Relaxed structures from a DFT study of Rh on Al's site in YAl3N4 (Cm)

They can include metastable forms and reference structures, such as a clean host or a free molecule. Learned potentials proposed many of the starting structures, and made any amorphous part.

A periodic cell (Al26N36RhY9, charge -2, net moment 2 μB), relaxed in DD-RSH-CAM with forces of up to 0.21 eV/Å left:
72
Lattice="0 -9.8123 0 9.1326 0 5.0285 -8.6343 -4.9061 5.0669" pbc="T T T"
N 0.113 -8.21 1.27
N 0.174 -4.906 1.314
N 0.112 -1.604 1.271
Al 1.813 -8.209 2.038
Al 1.813 -1.602 2.037
Al 1.872 -4.905 2.07
Al -1.329 -8.178 2.437
Al -1.299 -4.909 2.436
Al -1.33 -1.639 2.438
Al 4.473 -9.816 2.519
N -1.229 -9.814 3.44
N -1.172 -6.535 3.405
N 4.72 -4.908 3.424
N -1.173 -3.281 3.406
N 4.619 -8.139 3.508
N 4.619 -1.679 3.51
N 1.273 -8.206 3.86
N 1.347 -4.903 3.928
N 1.273 -1.603 3.86
N -4.614 -9.811 3.992
N -4.585 -6.543 4.007
N -4.582 -3.269 4.009
N 6.98 -9.811 4.209
Al 0.392 -9.811 4.41
Al 0.431 -6.557 4.437
Al 6.339 -4.906 4.438
Al 0.43 -3.253 4.437
Al -5.485 -11.459 4.497
Al -5.488 -8.166 4.498
Al 6.245 -8.169 4.521
Al -5.484 -4.906 4.524
Al 6.245 -1.641 4.522
Y 3.107 -11.469 5.085
Y -2.693 -9.818 5.076
Y 3.109 -8.16 5.085
Y -2.624 -6.519 5.095
Y 3.256 -4.908 5.055
Y -2.619 -3.297 5.099
N 0.33 -12.821 6.354
N -2.555 -11.453 6.423
N 3.37 -9.814 6.389
N -2.554 -8.177 6.42
N 0.333 -6.806 6.352
N 3.42 -6.529 6.399
N -2.885 -4.911 6.372
N 3.421 -3.287 6.4
N -5.818 -11.455 6.515
N 0.125 -9.812 6.522
N -5.817 -8.168 6.514
N -5.879 -4.905 6.538
N 6.059 -4.907 6.508
N 6.013 -8.152 6.581
N 6.016 -1.661 6.579
Al -0.808 -11.449 7.111
Al 5.073 -9.813 7.142
Al -0.808 -8.175 7.11
Rh -0.816 -4.911 7.062
Al 5.092 -6.54 7.17
Al 5.094 -3.273 7.171
Al -4.047 -11.466 7.525
Al 1.905 -9.816 7.518
Al -4.046 -8.163 7.525
Al 1.913 -6.555 7.472
Al 1.912 -3.264 7.471
N 2.042 -11.451 8.502
N 2.041 -8.182 8.502
N 2.04 -4.91 8.471
N -1.418 -11.459 9.013
N -1.419 -8.164 9.012
Y 0.392 -4.909 9.961
Y 0.515 -11.451 10.075
Y 0.514 -8.172 10.074

A periodic cell (Al26N36RhY9, charge -3, net moment 1 μB), relaxed in DD-RSH-CAM with forces of up to 0.19 eV/Å left:
72
Lattice="0 -9.8123 0 9.1326 0 5.0285 -8.6343 -4.9061 5.0669" pbc="T T T"
N 0.108 -8.19 1.234
N 0.1 -1.578 1.235
N 0.152 -4.859 1.282
Al 1.811 -8.205 1.998
Al 1.849 -4.87 2.043
Al 1.802 -1.584 2.004
Al -1.328 -8.161 2.408
Al -1.304 -4.876 2.429
Al -1.333 -1.609 2.416
Al 4.496 -9.828 2.515
N -1.224 -9.782 3.426
N -1.184 -6.512 3.387
N -1.183 -3.244 3.415
N 4.591 -8.15 3.498
N 4.655 -4.944 3.456
N 4.59 -1.696 3.492
N 1.285 -8.193 3.813
N 1.281 -1.563 3.828
N 1.327 -4.861 3.887
N -4.535 -13.062 4.035
N -4.612 -9.804 3.986
N -4.576 -6.538 4.024
N 7.121 -3.362 4.008
N 6.937 -9.802 4.222
Al 0.392 -9.778 4.397
Al 0.443 -6.541 4.361
Al 0.435 -3.195 4.426
Al 6.251 -1.672 4.446
Al -5.483 -11.451 4.49
Al -5.491 -8.162 4.496
Al 6.225 -8.163 4.508
Al 6.285 -4.958 4.478
Al -5.465 -4.886 4.51
Y 3.095 -11.456 5.083
Y -2.69 -9.862 5.059
Y 3.082 -8.136 5.089
Y -2.617 -6.56 5.112
Y 3.186 -4.895 5.087
Y -2.578 -3.348 5.153
N 0.422 -6.832 6.225
N 0.366 -12.727 6.319
N -2.565 -11.476 6.436
N 3.355 -9.795 6.379
N -2.618 -8.248 6.406
N 3.427 -6.52 6.414
N -2.784 -4.964 6.434
N 3.435 -3.262 6.405
N -5.834 -11.441 6.496
N 0.091 -9.763 6.544
N -5.828 -8.158 6.505
N -5.86 -4.897 6.507
N 6.045 -4.913 6.542
N 6.004 -8.145 6.578
N 6.011 -1.649 6.586
Al -0.802 -11.429 7.106
Al 5.063 -9.807 7.133
Al -0.88 -8.089 7.157
Al 5.088 -6.53 7.188
Al 5.103 -3.259 7.184
Rh -0.843 -5.597 7.371
Al 1.892 -3.227 7.448
Al -4.071 -11.47 7.523
Al 1.88 -9.791 7.508
Al -4.074 -8.196 7.53
Al 1.895 -6.526 7.484
N 2.045 -11.425 8.502
N 2.048 -8.17 8.5
N 2.098 -4.857 8.46
N -1.44 -11.476 9.022
Y 0.389 -4.887 9.884
Y 0.457 -8.139 10.009
Y 0.503 -11.42 10.058

A periodic cell (Al26N36RhY9, charge -4), relaxed in DD-RSH-CAM with forces of up to 0.13 eV/Å left:
72
Lattice="0 -9.8123 0 9.1326 0 5.0285 -8.6343 -4.9061 5.0669" pbc="T T T"
N 0.071 -8.233 1.213
N 0.149 -4.906 1.223
N 0.07 -1.581 1.216
N 2.665 -9.811 1.621
Al 1.75 -8.224 2.024
Al 1.852 -4.905 1.989
Al 1.751 -1.587 2.025
Al -1.359 -8.191 2.386
Al -1.316 -4.908 2.377
Al -1.361 -1.624 2.386
Al 4.392 -9.811 2.535
N -1.201 -6.538 3.325
N -1.203 -3.278 3.327
N -1.249 -9.814 3.437
N 4.608 -8.141 3.504
N 4.619 -4.902 3.488
N 4.607 -1.667 3.504
N 1.245 -8.201 3.846
N 1.324 -4.905 3.784
N 1.248 -1.611 3.848
N -4.413 -12.969 4.021
N -4.653 -9.813 3.951
N -4.408 -6.659 4.023
N 7.165 -6.532 3.957
N 7.168 -3.275 3.956
N 6.951 -9.81 4.234
Al 0.367 -9.813 4.408
Al 0.402 -6.549 4.367
Al 0.398 -3.265 4.37
Al -5.454 -11.479 4.475
Al 6.234 -8.188 4.52
Al -5.454 -8.146 4.474
Al 6.265 -4.905 4.479
Al 6.235 -1.621 4.519
Al -5.094 -4.908 4.808
Y -2.76 -9.808 5.039
Y 3.084 -11.493 5.083
Y 3.083 -8.139 5.082
Y 3.096 -4.91 5.131
Y -2.428 -6.508 5.205
Y -2.433 -3.298 5.206
N -3.452 -4.906 6.022
N 0.11 -12.704 6.236
N 0.13 -6.922 6.237
N -2.632 -11.392 6.45
N 3.343 -9.816 6.352
N 3.465 -6.546 6.421
N 3.466 -3.274 6.421
N -5.851 -11.463 6.487
N -5.851 -8.161 6.486
N -2.627 -8.224 6.451
N 6.059 -4.908 6.504
N 0.102 -9.813 6.561
N 5.998 -8.166 6.556
N 6 -1.647 6.554
Rh 0.219 -4.905 6.705
Al -0.879 -11.394 7.128
Al 5.053 -9.813 7.109
Al -0.872 -8.227 7.127
Al 5.136 -6.556 7.208
Al 5.137 -3.26 7.208
Al -4.113 -11.448 7.54
Al 1.906 -9.815 7.52
Al -4.111 -8.172 7.539
Al 2.033 -6.414 7.581
Al 2.04 -3.407 7.586
N 2.062 -11.478 8.48
N 2.061 -8.152 8.48
N 2.396 -4.914 8.747
Y 0.421 -4.908 9.818
Y 0.501 -11.472 10.017
Y 0.501 -8.154 10.017

A periodic cell (Al26N36RhY9), relaxed in DD-RSH-CAM:
72
Lattice="0 -9.8123 0 9.1326 0 5.0285 -8.6343 -4.9061 5.0669" pbc="T T T"
N 0.139 -8.197 1.31
N 0.149 -4.907 1.321
N 0.138 -1.619 1.31
Al 1.851 -8.193 2.056
Al 1.861 -4.906 2.055
Al 1.85 -1.62 2.056
Al -1.326 -4.909 2.435
Al -1.329 -8.174 2.451
Al -1.328 -1.643 2.452
Al 4.564 -9.813 2.564
N -1.225 -9.814 3.436
N -1.211 -6.537 3.438
N 4.73 -4.907 3.402
N -1.214 -3.283 3.44
N 4.643 -8.129 3.477
N 4.642 -1.683 3.479
N 1.283 -8.191 3.901
N 1.332 -4.906 3.91
N 1.28 -1.623 3.901
N -4.623 -9.813 3.971
N -4.605 -6.523 4.001
N -4.605 -3.289 3.999
N 6.986 -9.811 4.109
Al 0.395 -9.813 4.418
Al 0.428 -6.539 4.405
Al 6.338 -4.906 4.43
Al 0.426 -3.277 4.406
Al -5.502 -11.454 4.481
Al -5.501 -8.171 4.481
Al 6.249 -8.14 4.505
Al -5.534 -4.907 4.5
Al 6.249 -1.671 4.506
Y 9.021 -9.814 4.99
Y 3.248 -4.91 5.026
Y 3.148 -11.47 5.073
Y -2.701 -9.812 5.051
Y 3.153 -8.162 5.073
Y -2.663 -6.493 5.093
Y -2.666 -3.318 5.095
N -2.558 -11.47 6.384
N 3.368 -9.816 6.378
N -2.559 -8.153 6.384
N 0.234 -6.613 6.378
N 3.398 -6.52 6.394
N 3.399 -3.3 6.394
N 0.234 -3.202 6.381
N -5.819 -11.45 6.501
N 0.116 -9.812 6.506
N -5.819 -8.175 6.501
N 6.021 -8.155 6.543
N -5.789 -4.907 6.537
N 6.049 -4.908 6.493
N 6.023 -1.658 6.544
N -2.572 -4.907 6.562
Al -0.846 -11.448 7.121
Al 5.069 -9.813 7.128
Al -0.846 -8.175 7.121
Al 5.085 -6.53 7.149
Al 5.086 -3.284 7.149
Rh -0.755 -4.907 7.231
Al -4.053 -11.45 7.5
Al 1.904 -9.815 7.504
Al -4.052 -8.175 7.501
Al 1.919 -6.544 7.483
Al 1.921 -3.273 7.484
N 2.02 -11.456 8.476
N 2.02 -8.173 8.475
N 1.953 -4.908 8.483
N -1.414 -11.46 9
N -1.415 -8.162 9
Y 0.519 -11.453 10.081
Y 0.519 -8.174 10.08

A periodic cell (Al26N36RhY9, net moment 2 μB), relaxed in DD-RSH-CAM:
72
Lattice="0 -9.8123 0 9.1326 0 5.0285 -8.6343 -4.9061 5.0669" pbc="T T T"
N 0.145 -8.183 1.321
N 0.147 -4.908 1.335
N 0.145 -1.635 1.32
Al 1.857 -8.185 2.061
Al 1.853 -4.907 2.076
Al 1.857 -1.629 2.06
Al -1.327 -8.175 2.451
Al -1.324 -4.909 2.452
Al -1.326 -1.643 2.451
N -1.214 -9.815 3.431
N -1.216 -6.545 3.449
N 4.712 -4.907 3.421
N -1.217 -3.275 3.449
N 4.673 -8.151 3.461
N 4.672 -1.663 3.462
N 1.296 -8.191 3.905
N 1.305 -4.906 3.942
N 1.294 -1.621 3.904
N -4.619 -9.812 3.972
N -4.621 -6.526 3.989
N -4.622 -3.287 3.987
N 7.072 -9.813 4.083
Al 0.405 -9.812 4.425
Al 0.417 -6.564 4.432
Al 6.326 -4.906 4.44
Al 0.416 -3.251 4.431
Al -5.51 -11.448 4.484
Al -5.51 -8.177 4.484
Al 6.276 -8.143 4.492
Al -5.542 -4.907 4.474
Al 6.276 -1.67 4.492
Y -2.694 -9.811 5.048
Y 9.075 -9.815 5.018
Y 3.227 -4.91 5.041
Y 3.172 -11.46 5.058
Y 3.175 -8.171 5.058
Y -2.685 -6.512 5.083
Y -2.687 -3.298 5.083
N 0.215 -12.909 6.409
N -2.57 -11.458 6.386
N 3.362 -9.816 6.377
N -2.57 -8.165 6.386
N 0.215 -6.716 6.41
N 3.385 -6.536 6.39
N 3.386 -3.283 6.389
N -5.817 -11.447 6.514
N 0.112 -9.812 6.504
N -5.816 -8.179 6.514
N 6.023 -8.162 6.528
N -5.794 -4.907 6.517
N -2.541 -4.905 6.508
N 6.042 -4.908 6.503
N 6.024 -1.651 6.529
Al -0.849 -11.422 7.117
Al 5.062 -9.813 7.129
Al -0.849 -8.201 7.118
Al 5.075 -6.535 7.141
Al 5.075 -3.279 7.141
Rh -0.731 -4.904 7.232
Al -4.049 -11.447 7.507
Al 1.894 -9.815 7.5
Al -4.049 -8.179 7.507
Al 1.896 -6.576 7.473
Al 1.897 -3.241 7.473
Al -4.048 -4.907 7.591
N 1.924 -4.908 8.445
N 2.018 -11.446 8.491
N 2.017 -8.184 8.491
N -1.419 -11.451 9.005
N -1.42 -8.173 9.005
Y 0.51 -11.448 10.085
Y 0.509 -8.181 10.085

A periodic cell (Al26N36RhY9, charge -2), relaxed in DD-RSH-CAM with forces of up to 0.26 eV/Å left:
72
Lattice="0 -9.8123 0 9.1326 0 5.0285 -8.6343 -4.9061 5.0669" pbc="T T T"
N 0.101 -1.575 1.241
N 0.117 -8.191 1.255
N 0.153 -4.877 1.307
Al 1.827 -8.192 2.013
Al 1.812 -1.582 2.008
Al 1.854 -4.88 2.059
Al -1.326 -8.158 2.428
Al -1.308 -4.882 2.443
Al -1.331 -1.616 2.429
Al 4.503 -9.832 2.547
N -1.223 -9.786 3.423
N -1.191 -6.517 3.418
N 4.686 -4.926 3.437
N -1.197 -3.248 3.431
N 4.599 -8.136 3.485
N 4.579 -1.702 3.508
N 1.284 -8.184 3.833
N 1.278 -1.561 3.822
N 1.33 -4.866 3.909
N -4.614 -9.806 3.978
N -4.599 -6.528 4.008
N -4.551 -3.276 4.038
N 7.172 -3.31 3.974
N 6.924 -9.8 4.139
Al 0.391 -9.78 4.401
Al 0.442 -6.537 4.392
Al 0.433 -3.195 4.429
Al -5.485 -11.455 4.489
Al -5.495 -8.17 4.491
Al 6.229 -8.144 4.485
Al -5.512 -4.895 4.497
Al 6.312 -4.928 4.453
Al 6.232 -1.669 4.466
Y -2.69 -9.864 5.049
Y 3.074 -11.477 5.1
Y 3.104 -8.154 5.071
Y -2.653 -6.564 5.108
Y 3.218 -4.896 5.067
Y -2.592 -3.357 5.166
N 0.377 -12.713 6.313
N 0.364 -6.801 6.289
N -2.558 -11.482 6.42
N 3.358 -9.805 6.376
N -2.611 -8.238 6.396
N 3.433 -6.529 6.391
N 3.428 -3.288 6.424
N -5.828 -11.436 6.499
N 0.095 -9.762 6.527
N -5.833 -8.16 6.498
N -2.713 -4.982 6.519
N -5.838 -4.893 6.507
N 6.055 -4.909 6.525
N 6.017 -8.15 6.559
N 6.018 -1.648 6.566
Al -0.794 -11.428 7.093
Al 5.065 -9.809 7.128
Al -0.874 -8.119 7.128
Al 5.099 -6.531 7.166
Al 5.103 -3.267 7.183
Rh -0.903 -5.49 7.305
Al 1.874 -3.234 7.446
Al -4.064 -11.458 7.512
Al 1.882 -9.803 7.502
Al -4.078 -8.188 7.521
Al 1.945 -6.552 7.476
N 2.041 -11.434 8.505
N 2.04 -8.174 8.493
N 2.009 -4.896 8.458
N -1.427 -11.46 9.007
Y 0.349 -4.87 9.938
Y 0.488 -8.156 10.049
Y 0.506 -11.426 10.066

A periodic cell (Al26N36RhY9, charge -2), relaxed in DD-RSH-CAM:
72
Lattice="0 -9.8123 0 9.1326 0 5.0285 -8.6343 -4.9061 5.0669" pbc="T T T"
N 0.101 -1.584 1.245
N 0.114 -8.192 1.258
N 0.155 -4.881 1.309
Al 1.821 -8.194 2.018
Al 1.809 -1.588 2.013
Al 1.855 -4.886 2.061
Al -1.33 -8.163 2.427
Al -1.307 -4.887 2.443
Al -1.333 -1.62 2.428
Al 4.489 -9.831 2.532
N -1.227 -9.791 3.427
N -1.187 -6.521 3.417
N 4.69 -4.923 3.433
N -1.191 -3.252 3.425
N 4.607 -8.142 3.482
N 4.588 -1.694 3.51
N 1.284 -8.188 3.843
N 1.275 -1.568 3.827
N 1.332 -4.875 3.914
N -4.614 -9.807 3.984
N -4.606 -6.534 4.004
N -4.562 -3.271 4.03
N 7.176 -3.296 3.965
N 6.942 -9.804 4.174
Al 0.39 -9.786 4.4
Al 0.44 -6.545 4.401
Al 6.316 -4.923 4.446
Al 0.433 -3.204 4.431
Al -5.489 -11.455 4.491
Al -5.5 -8.172 4.493
Al 6.233 -8.148 4.493
Al -5.507 -4.895 4.498
Al 6.234 -1.661 4.483
Y 3.075 -11.475 5.096
Y -2.691 -9.849 5.06
Y 3.112 -8.156 5.071
Y -2.659 -6.55 5.094
Y 3.222 -4.897 5.063
Y -2.602 -3.35 5.144
N 0.375 -12.729 6.319
N 0.36 -6.81 6.31
N -2.556 -11.476 6.418
N 3.357 -9.807 6.38
N -2.599 -8.218 6.4
N 3.429 -6.529 6.387
N 3.429 -3.285 6.415
N -5.826 -11.442 6.503
N 0.096 -9.77 6.529
N -5.83 -8.162 6.503
N -2.761 -4.968 6.47
N -5.856 -4.896 6.507
N 6.056 -4.908 6.522
N 6.012 -8.149 6.567
N 6.015 -1.651 6.573
Al -0.795 -11.433 7.093
Al 5.063 -9.811 7.133
Al -0.861 -8.129 7.123
Al 5.094 -6.53 7.164
Al 5.1 -3.267 7.179
Rh -0.884 -5.399 7.274
Al 1.882 -3.24 7.446
Al -4.057 -11.46 7.513
Al 1.882 -9.805 7.504
Al -4.068 -8.18 7.523
Al 1.94 -6.554 7.476
N 2.039 -11.437 8.504
N 2.035 -8.176 8.495
N 2.022 -4.895 8.454
N -1.426 -11.461 9.009
Y 0.367 -4.882 9.942
Y 0.507 -11.428 10.068
Y 0.487 -8.161 10.051

A periodic cell (Al26N36RhY9, charge -1, net moment 1 μB), relaxed in DD-RSH-CAM with forces of up to 0.23 eV/Å left:
72
Lattice="0 -9.8123 0 9.1326 0 5.0285 -8.6343 -4.9061 5.0669" pbc="T T T"
N 0.124 -8.184 1.292
N 0.149 -4.902 1.313
N 0.121 -1.624 1.292
Al 1.837 -8.194 2.038
Al 1.834 -1.616 2.037
Al 1.852 -4.903 2.065
Al -1.334 -8.164 2.444
Al -1.318 -4.903 2.44
Al -1.334 -1.643 2.447
Al 4.547 -9.815 2.537
N -1.227 -9.808 3.427
N -1.206 -6.531 3.431
N 4.71 -4.908 3.419
N -1.21 -3.275 3.437
N 4.629 -8.133 3.476
N 4.626 -1.681 3.483
N 1.292 -8.204 3.868
N 1.325 -4.904 3.923
N 1.288 -1.604 3.866
N -4.626 -9.812 3.977
N -4.608 -6.522 4.004
N -4.603 -3.291 4.008
N 6.972 -9.809 4.174
Al 0.396 -9.81 4.406
Al 0.425 -6.566 4.419
Al 6.329 -4.907 4.431
Al 0.424 -3.244 4.423
Al -5.506 -11.458 4.48
Al -5.506 -8.169 4.48
Al 6.243 -8.14 4.502
Al -5.545 -4.908 4.477
Al 6.24 -1.671 4.505
Y -2.701 -9.819 5.049
Y 9.022 -9.809 4.974
Y 3.231 -4.909 5.044
Y 3.127 -11.472 5.071
Y 3.135 -8.163 5.068
Y -2.656 -6.518 5.104
Y -2.653 -3.313 5.115
N 0.274 -12.858 6.34
N 0.269 -6.767 6.335
N -2.567 -11.458 6.394
N 3.36 -9.816 6.374
N -2.57 -8.179 6.392
N 3.396 -6.529 6.392
N 3.396 -3.292 6.397
N -5.823 -11.449 6.502
N 0.111 -9.813 6.502
N -5.823 -8.174 6.502
N -5.828 -4.906 6.504
N -2.63 -4.922 6.519
N 6.043 -4.907 6.503
N 6.01 -8.152 6.555
N 6.012 -1.659 6.556
Al -0.827 -11.45 7.096
Al 5.059 -9.813 7.133
Al -0.831 -8.181 7.096
Al 5.075 -6.533 7.156
Al 5.076 -3.281 7.159
Rh -0.755 -4.939 7.293
Al 1.877 -6.571 7.444
Al 1.87 -3.245 7.444
Al -4.055 -11.448 7.505
Al 1.89 -9.813 7.498
Al -4.054 -8.178 7.507
N 1.919 -4.91 8.432
N 2.02 -11.447 8.485
N 2.019 -8.179 8.483
N -1.424 -11.454 9
N -1.427 -8.169 9
Y 0.504 -11.444 10.07
Y 0.501 -8.176 10.066

A periodic cell (Al26N36RhY9, charge -1, net moment 3 μB), relaxed in DD-RSH-CAM:
72
Lattice="0 -9.8123 0 9.1326 0 5.0285 -8.6343 -4.9061 5.0669" pbc="T T T"
N 0.121 -8.194 1.297
N 0.153 -4.907 1.327
N 0.121 -1.621 1.296
Al 1.825 -8.196 2.051
Al 1.852 -4.906 2.079
Al 1.825 -1.617 2.05
Al -1.336 -8.18 2.438
Al -1.336 -1.637 2.438
Al -1.314 -4.909 2.451
N -1.228 -9.814 3.437
N -1.195 -6.542 3.428
N 4.708 -4.909 3.429
N -1.196 -3.274 3.427
N 4.658 -8.159 3.467
N 4.657 -1.657 3.469
N 1.284 -8.2 3.893
N 1.307 -4.905 3.945
N 1.283 -1.61 3.892
N -4.624 -9.812 3.985
N -4.626 -6.545 3.981
N -4.625 -3.267 3.981
N 7.067 -9.812 4.139
Al 0.391 -9.812 4.424
Al 0.417 -6.571 4.441
Al 6.323 -4.907 4.445
Al 0.416 -3.241 4.44
Al -5.514 -11.449 4.491
Al -5.514 -8.177 4.491
Al 6.273 -8.169 4.496
Al -5.513 -4.906 4.49
Al 6.272 -1.643 4.496
Y 3.228 -4.909 5.048
Y 3.154 -11.457 5.058
Y -2.703 -9.815 5.064
Y 3.157 -8.173 5.058
Y -2.688 -6.54 5.055
Y -2.687 -3.277 5.056
N 0.255 -12.878 6.406
N -2.566 -11.453 6.406
N 3.354 -9.815 6.385
N -2.567 -8.177 6.406
N 0.254 -6.748 6.406
N 3.389 -6.539 6.381
N -2.77 -4.909 6.354
N 3.39 -3.279 6.381
N -5.825 -11.452 6.522
N 0.106 -9.813 6.512
N -5.825 -8.173 6.521
N 6.008 -8.163 6.548
N -5.862 -4.906 6.519
N 6.039 -4.907 6.512
N 6.01 -1.651 6.548
Al -0.838 -11.433 7.116
Al 5.054 -9.813 7.139
Al -0.839 -8.193 7.116
Al 5.069 -6.542 7.143
Rh -0.777 -4.905 7.115
Al 5.07 -3.272 7.143
Al -4.047 -11.458 7.517
Al 1.885 -9.815 7.507
Al -4.046 -8.172 7.518
Al 1.902 -6.567 7.477
Al -4.116 -4.909 7.544
Al 1.902 -3.251 7.477
N 2.017 -11.444 8.499
N 2.017 -8.187 8.499
N 2.011 -4.909 8.454
N -1.428 -11.452 9.009
N -1.429 -8.171 9.009
Y 0.447 -4.907 10.016
Y 0.503 -11.447 10.082
Y 0.502 -8.18 10.081
